Calculated properties

compound	space group	theory	formation energy [eV per atom]
MgZr3Ni8	R3m	r²SCAN	-0.40